Simulation summary

According to ωB97X-D3(BJ), gaseous B(NH3)⁻ (singlet, in loosely held pieces, anion of: ammineboron) has a r(B-N) of 1.282 angstrom.
According to B3LYP-D4/C-PCM, the first transition state in the aqueous cleavage of the B-N bond of B(OH)2-NHBH2 (a cluster model of boron nitride) by H3PO4 (3 further explicit waters, etchant at 1 mol/L, associative path; at this point: B-O forms) has a distance between the central B and the leaving N of 1.486 angstrom, an imaginary frequency magnitude of 186 cm-1, a d(B–O) of the forming bond of 1.866 angstrom and a bond angle between the attacking and departing groups of 102 degrees.
At the B3LYP-D4/C-PCM level, the second transition state in the aqueous cleavage of the B-N bond of B(OH)2-NHSiH3 (a cluster model of SiBN) by acid hydrolysis with H3O⁺ (3 further explicit waters, etchant at 1 mol/L, associative path; at this point: H transfer) shows a distance between the central B and the leaving N of 1.632 angstrom and an imaginary frequency magnitude of 441 cm-1.
According to B3LYP-D4/C-PCM, the fourth transition state in the aqueous cleavage of the B-N bond of B(OH)2-NHBH2 (a cluster model of boron nitride) by HF with H3O⁺ (3 further explicit waters, etchant at 1 mol/L, its parts already together, associative path; at this point: B-N breaks and H transfer) has a distance between the central B and the leaving N of 2.042 angstrom and an imaginary frequency magnitude of 324 cm-1.
According to ωB97X-D3(BJ), the transition state of the gas-phase ligand exchange Ir(Me-amd)(CO)2 + BH3 → IrH(CO)2 + BH2N(C(CH3)(NCH3))(CH3) (singlet path, step 2 of 2; Me-amd: N,N'-dimethylacetamidinate) has a B–N separation for the bond created by the reaction of 1.52 angstrom and a MBO(B–N) for the bond formed during the reaction of 0.97.
According to B3LYP-D4/C-PCM, TS2 for H3PO4-assisted B–N hydrolysis of B(OH)2-NHSiH3 (SiBN cluster model) in water (3 further explicit waters, etchant at 1 mol/L, associative path; at this point: H transfer) has a distance between the central B and the leaving N of 1.607 angstrom and an imaginary frequency magnitude of 705 cm-1.
At the B3LYP-D4/C-PCM level, the second transition state in the aqueous cleavage of the B-N bond of B(NH2)(OH)-NHB(NH2)2 (a cluster model of boron nitride) by HF2⁻ (3 further explicit waters, etchant at 1 mol/L, associative path; at this point: H transfer) shows a distance between the central B and the leaving N of 1.557 angstrom and an imaginary frequency magnitude of 973 cm-1.
At the B3LYP-D4/C-PCM level, the second intermediate in the aqueous cleavage of the B-N bond of B(OH)2-NHB(NH2)2 (a cluster model of boron nitride) by H3PO4 (3 further explicit waters, etchant at 1 mol/L, associative path; at this point: adduct) shows a distance between the central B and the leaving N of 1.642 angstrom.
According to B3LYP-D4/C-PCM, the second transition state in the aqueous cleavage of the B-N bond of B(OH)2-NHB(NH2)2 (a cluster model of boron nitride) by F⁻ (3 further explicit waters, etchant at 1 mol/L, associative path; at this point: H transfer) has a distance between the central B and the leaving N of 1.569 angstrom and an imaginary frequency magnitude of 1062 cm-1.
According to B3LYP-D4/C-PCM, the first transition state encountered when HF and H3O⁺ jointly cleave the B-N bond of B(OH)2-NHSiH3 (a cluster representing SiBN) in aqueous solution (3 further explicit waters, etchant at 1 mol/L, its parts already together, associative path; at this point: B-F forms and H transfer) has a distance between the central B and the leaving N of 1.548 angstrom, an imaginary frequency magnitude of 222 cm-1, a d(B–F) of the forming bond of 2.135 angstrom and a bond angle between the attacking and departing groups of 89 degrees.
According to ωB97X-D3(BJ), the transition state of the gas-phase ligand exchange Cu(Me-amd) + BH3 → CuH + BH2N(C(CH3)(NCH3))(CH3) (singlet path, step 2 of 2; Me-amd: N,N'-dimethylacetamidinate) has a B–N separation for the bond created by the reaction of 1.49 angstrom and a MBO(B–N) for the bond formed during the reaction of 0.97.
At the B3LYP-D4/C-PCM level, the first transition state in the aqueous cleavage of the B-N bond of B(OH)2-NHBH2 (a cluster model of boron nitride) by HF with H3O⁺ (3 further explicit waters, etchant at 1 mol/L, its parts already together, associative path; at this point: B-F forms and H transfer) shows a distance between the central B and the leaving N of 1.477 angstrom, an imaginary frequency magnitude of 385 cm-1, a d(B–F) of the forming bond of 1.852 angstrom and a bond angle between the attacking and departing groups of 101 degrees.
According to B3LYP-D4/C-PCM, the INT2 structure on the aqueous-phase pathway for B–N scission of B(OH)2-NHSiH3 (a molecular model of SiBN) by the HF2⁻ anion (3 further explicit waters, etchant at 1 mol/L, associative path; at this point: adduct) has a distance between the central B and the leaving N of 1.625 angstrom, a B–F bond distance (new bond) of 1.436 angstrom and an angle between the newly bound group and the leaving group at the reaction center of 105 degrees.
According to B3LYP-D4/C-PCM, the first transition state in the aqueous cleavage of the B-N bond of B(OH)2-NHB(NH2)2 (a cluster model of boron nitride) by OH⁻ (3 further explicit waters, etchant at 1 mol/L, associative path; at this point: B-O forms and H transfer) has a distance between the central B and the leaving N of 1.475 angstrom, an imaginary frequency magnitude of 261 cm-1, a d(B–O) of the forming bond of 1.873 angstrom and a bond angle between the attacking and departing groups of 105 degrees.
At the B3LYP-D4/C-PCM level, the first activated complex formed when an aqueous OH⁻ ion breaks the boron–nitrogen bond of the SiBN model compound B(OH)2-NHSiH3 (3 further explicit waters, etchant at 1 mol/L, associative path; at this point: B-O forms and H transfer) shows a distance between the central B and the leaving N of 1.478 angstrom, an imaginary frequency magnitude of 262 cm-1, a d(B–O) of the forming bond of 1.881 angstrom and a bond angle between the attacking and departing groups of 105 degrees.
According to B3LYP-D4/C-PCM, the first intermediate in the aqueous cleavage of the B-N bond of B(OH)2-NHB(NH2)2 (a cluster model of boron nitride) by F⁻ (3 further explicit waters, etchant at 1 mol/L, associative path; at this point: adduct) has a distance between the central B and the leaving N of 1.525 angstrom, a B–F bond distance (new bond) of 1.475 angstrom and an angle between the newly bound group and the leaving group at the reaction center of 107 degrees.
According to ωB97X-D3(BJ), the reactant complex of the gas-phase ligand exchange Si(CH3)3(N(CH3)2) + BH3 → SiH(CH3)3 + BH2N(CH3)2 (singlet) has a B–N separation for the bond created by the reaction of 1.64 angstrom and a MBO(B–N) for the bond formed during the reaction of 0.69.
At the B3LYP-D4/C-PCM level, the first intermediate in the aqueous cleavage of the B-N bond of B(OH)2-NHSiH3 (a cluster model of SiBN) by HF2⁻ (3 further explicit waters, etchant at 1 mol/L, associative path; at this point: adduct) shows a distance between the central B and the leaving N of 1.518 angstrom, a B–F bond distance (new bond) of 1.443 angstrom and an angle between the newly bound group and the leaving group at the reaction center of 113 degrees.